Computed values

* amorphous InGaZnO_x (In/Ga/Zn molar ratio 1/2/1), O atom (bonded to 1 Ga and 3 Zn; 2.85 Å from the defect) at an O vacancy (charge 0; the missing O was bonded to 1 In, 1 Ga and 1 Zn; nearest metals Ga at 1.6 Å, Zn at 1.8 Å, In at 2.0 Å, Zn at 3.4 Å and Ga at 3.5 Å): r2SCAN (remark: not checked against measurements; a learned potential made the glass; with the core hole its sign may differ) initial-state O 1s binding-energy shift (relative to its element's mean in the defect-free film) 0.65 eV, initial-state O 1s binding-energy shift (relative to the same atom without the defect) 0.18 eV
* amorphous InGaZnO4, O atom (bonded to 1 In and 2 Ga; 3.12 Å from the defect) at interstitial H (charge -1; as H on metal; nearest metals In at 1.8 Å, Zn at 2.0 Å, Ga at 2.9 Å, Ga at 3.0 Å and Ga at 3.2 Å): r2SCAN (remark: not checked against measurements; a learned potential made the glass; usually not the lowest form at this charge; includes a lasting rearrangement of the glass; without the cell's charged background, about 0.2 eV higher per unit of positive charge; with the core hole its sign may differ) initial-state O 1s binding-energy shift (relative to its element's mean in the defect-free film) -0.17 eV, initial-state O 1s binding-energy shift (relative to the same atom without the defect) -0.08 eV
* amorphous InGaZnO_x (In/Ga/Zn molar ratio 4/1/1), O atom (bonded to 2 In and 2 Zn; to 2 In, 1 Ga and 1 Zn without the defect; 3.80 Å from the defect) at an O vacancy holding one H (charge +1; as H on metal; the missing O was bonded to 2 In, 1 Ga and 1 Zn; nearest metals In at 2.1 Å, Ga at 2.1 Å, In at 2.2 Å, Zn at 2.4 Å and Zn at 3.4 Å): r2SCAN (remark: not checked against measurements; a learned potential made the glass; without the cell's charged background, about 0.2 eV higher per unit of positive charge; with the core hole its sign may differ) initial-state O 1s binding-energy shift (relative to its element's mean in the defect-free film) -0.12 eV, initial-state O 1s binding-energy shift (relative to the same atom without the defect) -0.06 eV
* amorphous InGaZnO_x (In/Ga/Zn molar ratio 2/1/1), O atom (bonded to 2 In and 1 Zn; 3.39 Å from the defect) (the higher in shift of 2 such) at an O vacancy (charge +2; the missing O was bonded to 4 In; nearest metals In at 2.1 Å, In at 2.2 Å, In at 2.6 Å, In at 2.9 Å and In at 3.5 Å): r2SCAN (remark: not checked against measurements; a learned potential made the glass; without the cell's charged background, about 0.2 eV higher per unit of positive charge; with the core hole its sign may differ) initial-state O 1s binding-energy shift (relative to its element's mean in the defect-free film) -0.10 eV, initial-state O 1s binding-energy shift (relative to the same atom without the defect) -0.13 eV
* amorphous InGaZnO_x (In/Ga/Zn molar ratio 1/3/2), O atom (bonded to 1 In, 1 Ga and 2 Zn; 3.75 Å from the defect) at interstitial H (charge +1; as a hydroxyl; nearest metals Ga at 2.4 Å, Zn at 2.5 Å, Zn at 2.8 Å, Zn at 2.9 Å and Zn at 2.9 Å): r2SCAN (remark: not checked against measurements; a learned potential made the glass; without the cell's charged background, about 0.2 eV higher per unit of positive charge; with the core hole its sign may differ) initial-state O 1s binding-energy shift (relative to its element's mean in the defect-free film) 0.27 eV, initial-state O 1s binding-energy shift (relative to the same atom without the defect) 0.01 eV
* amorphous In-Ga-Zn oxide (In:Ga:Zn = 2:1:3), O atom (bonded to 2 In and 2 Zn; 2.76 Å from the defect) at interstitial H (charge +1; as a hydroxyl; nearest metals Zn at 2.3 Å, Zn at 2.4 Å, Ga at 2.5 Å, In at 2.9 Å and In at 2.9 Å): r2SCAN (remark: not checked against measurements; a learned potential made the glass; without the cell's charged background, about 0.2 eV higher per unit of positive charge; with the core hole its sign may differ) initial-state O 1s binding-energy shift (relative to its element's mean in the defect-free film) -0.10 eV, initial-state O 1s binding-energy shift (relative to the same atom without the defect) 0.11 eV
* amorphous GaZnO_x (Ga/Zn = 5/1), O atom (bonded to 1 Ga and 2 Zn; to 2 Ga and 2 Zn without the defect; 2.67 Å from the defect) at an O vacancy holding two H (charge +2; as one H on metal and a hydroxyl; the missing O was bonded to 2 Ga and 2 Zn; nearest metals Ga at 1.8 Å, Zn at 2.2 Å, Ga at 2.3 Å, Zn at 2.5 Å and Ga at 3.2 Å): r2SCAN (remark: not checked against measurements; a learned potential made the glass; without the cell's charged background, about 0.2 eV higher per unit of positive charge; with the core hole its sign may differ) initial-state O 1s binding-energy shift (relative to its element's mean in the defect-free film) -0.70 eV, initial-state O 1s binding-energy shift (relative to the same atom without the defect) -0.16 eV
* amorphous InGaZnO_x (In/Ga/Zn molar ratio 5/1/6), O atom (bonded to 2 In and 2 Zn; 2.96 Å from the defect) at an O vacancy (charge 0; the missing O was bonded to 1 In and 3 Zn; nearest metals In at 1.5 Å, Zn at 1.8 Å, Zn at 1.9 Å, Zn at 2.6 Å and Zn at 3.0 Å): r2SCAN (remark: not checked against measurements; a learned potential made the glass; with the core hole its sign may differ) initial-state O 1s binding-energy shift (relative to its element's mean in the defect-free film) 0.00 eV, initial-state O 1s binding-energy shift (relative to the same atom without the defect) -0.28 eV